DFT results

[OFR2] Pt3S2Se2Te2 (P3m1), As substitutional on S (site 2 of 2), 1 of 8 replaced (remark: doubtful: it includes the strain energy of another functional's geometry): energy of substitution = -0.1 eV
[r2SCAN] Ga4Al4AsSb7 (Cm), Ge substitutional on Al (site 4 of 4), 1 of 12 replaced (remark: doubtful): energy of substitution = 1.4 eV
[optB86b-vdW] CaYS2 (P63/mmc), Zr substituting for Ca, 1 in 8 (remark: doubtful: it includes the strain energy of another functional's geometry): energy of substitution = 1.7 eV
[r2SCAN+rVV10] BaMgCu2 (R-3m), Ga substituting for Mg, 1 in 8: energy of substitution = -0.8 eV